Computed values

| formula | space group | theory | plasma frequency [eV] | rms Fermi velocity [×10⁵ m/s] | resistivity times mean free path [×10⁻¹⁶ Ω m²] | lowest plasma frequency [eV] | highest plasma frequency [eV] | resistivity times mean free path along best axis [×10⁻¹⁶ Ω m²] |
|---|---|---|---|---|---|---|---|---|
| AuMnLaGe2 | I-4m2 | r2SCAN | 3.43 | 5.12 | 23.9 | 3.42 | 3.43 | 20.5 |
| Au4CuCa | C2/m | r2SCAN | 4.39 | 7.34 | 19.6 | 3.84 | 4.86 | 15.9 |